Computed values

According to r2SCAN meta-GGA, Rb2Zn(SeO4)2·6H2O [P21/c, monoclinic] has an occupation n_4p per Rb atom of 6.0, a centre of gravity of the occupied Rb 4p states with respect to the top of the valence band of -8.11 eV, an occupation n_3d per Zn atom of 10, a centre of gravity of the occupied Zn 3d states with respect to the top of the valence band of -3.17 eV, an occupation n_1s per H atom of 0.4 and a centre of gravity of the occupied H 1s states with respect to the top of the valence band of -6.62 eV. According to r2SCAN+U, Ca2Cr2O7 [C2/m, monoclinic] has an occupation n_3d per Cr atom of 3.9, a centre of gravity of the occupied Cr 3d states with respect to the top of the valence band of -4.84 eV, an occupation n_2p per O atom of 4.9 and a centre of gravity of the occupied O 2p states with respect to the top of the valence band of -3.89 eV.